MnNi3S4 [P-43m, cubic], (110) plane strained biaxially by -2.25%; PET-OMat-S (machine-learned potential); lowest optical phonon at the zone centre (negative if imaginary): 108.2 cm⁻¹